DFT results

At the PBEsol+DMFT level, tetragonal MnNiGa2 [P4/mmm, tetragonal] shows a largest long-lived d-shell local moment in the paramagnetic state of 2.355 μB and a max. d-shell μ_inst of 2.845 μB.
According to PET-OMAD-S+D3(BJ) (machine-learned potential), rhombohedral TiSnPtS6 [R3, rhombohedral] (remark: doubtful: it relaxed to a cell whose proportions differ from the given one's by over 8%) has a formation energy of -0.80 eV/atom.